Calculated properties

formula, system, method, remark, "segregation energy relative to the equivalent site in bulk NiAl (negative if bound), most stable site [eV]"
interstitial H at the Σ7 (321)[-111] symmetric tilt grain boundary in CsCl-type NiAl, 1.09 solute atoms per nm², r²SCAN, not checked against measurements, -0.54